Calculated properties

When YAuTe2 (space group R-3m, no. 166) is calculated with HSE06, the bulk modulus is 38 GPa.
We ran PBEsol on Ti2PtAl3 (space group R-3m, no. 166) and found that its bulk modulus is 148 GPa.
When YNiC2 (space group Amm2, no. 38) is calculated with PBEsol, the bulk modulus is 170 GPa.
We ran HSE06+D3(BJ) on Bi2P2Te4IBr3 (space group Cm, no. 8) and found that its bulk modulus is 25 GPa.